{"compound": "K2CdSn", "space_group": "Cmcm", "method": "r2SCAN0", "calculated widest DOS gap near the Fermi level E_F [eV]": 0.970, "calculated energy gap between occupied and unoccupied states [eV]": 0.970}
{"compound": "Rh7Ni2", "space_group": "P-31m", "system": "(10-10) surface, 7.9 Å film", "method": "GGA-PBEsol", "mean density of states in a window of roughly ±0.2 eV centred on E_F [states/eV per atom]": 1.782, "degree of spin polarisation around E_F [%]": -4.06, "largest on-site spin moment [Bohr magnetons]": 0.458}
{"compound": "LuZn2 (110) surface", "space_group": "#74", "system": "5.5 Å thin film", "method": "HSE06 hybrid DFT", "calculated bandgap [eV]": 0.0}
{"compound": "Pb2CdS3 (001) surface", "space_group": "#63", "system": "8.7 Å thin film", "method": "r2SCAN meta-GGA", "surface energy σ [J m-2]": 0.3}
{"compound": "CsNa2H3", "space_group": "#71", "system": "neutral vacant H site (4-fold site), supercell of 30 atoms", "method": "r2SCAN50", "remark": "doubtful", "calculated widest DOS gap near the Fermi level E_F [eV]": 3.107}
{"compound": "Si5C", "space_group": "P-4m2", "method": "TM", "mean density of states in a window of roughly ±0.4 eV centred on E_F [states/eV per atom]": 0.059}
{"compound": "KNa2", "space_group": "P63/mmc", "system": "(10-10) surface, 6.3 Å film", "method": "HSE06 hybrid DFT", "calculated bandgap [eV]": 0.0}
{"compound": "W3Mo2S5Se5", "space_group": "#8", "system": "2D slab, N = 2 layers", "method": "HSE06+D3(BJ)", "calculated smallest valence-to-conduction band gap at the same k-point [eV]": 1.979, "hole conductivity effective mass (directional harmonic mean) [mₑ]": 1.027}
{"compound": "Na2MnSnBr6", "space_group": "#146", "system": "neutral Br on the Sn site, 40-atom supercell, elemental reference states", "method": "GGA-PBEsol", "defect formation energy [eV]": 2.2}
{"compound": "Al5P3As2", "space_group": "#8", "system": "Sb atom occupying a P lattice site (site 2 of 3), substitution level 1/15", "method": "DFT-LDA", "calculated widest DOS gap near the Fermi level E_F [eV]": 1.370, "calculated energy gap between occupied and unoccupied states [eV]": 1.370}
{"compound": "HfTi2MoN4 (11-20) surface", "space_group": "#164", "system": "7.3 Å thin film", "method": "GGA-PBEsol", "surface energy σ [J m-2]": 2.5}
{"compound": "CsLiHgTe2", "space_group": "#119", "system": "Mn atom occupying a Li lattice site, substitution level 1/5", "method": "TASK", "remark": "doubtful: the moment doesn't fit the electron count, so bands are partly filled on this k-mesh", "total spin moment m_s of the cell [Bohr magnetons]": 5.35, "largest on-site spin moment [Bohr magnetons]": 4.522}
{"compound": "HfV2O7", "space_group": "#205", "system": "Ge atom occupying a vanadium lattice site, substitution level 1/8", "method": "r2SCAN meta-GGA", "remark": "doubtful: two programs disagree under PBEsol", "substitution energy [eV]": 5.5}
{"compound": "Sc3In3AlN7", "space_group": "#160", "system": "Ti atom occupying a Sc lattice site (site 1 of 3), substitution level 1/9", "method": "r2SCAN+SOC", "substitution energy [eV]": 1.0}
{"compound": "NaC (010) surface", "space_group": "#71", "system": "10.8 Å thin film", "method": "HSE12", "EA [eV]": 1.3}
{"compound": "Rb4Au2O (010) surface", "space_group": "#12", "system": "6.5 Å thin film", "method": "HISS+SOC", "calculated bandgap [eV]": 2.0}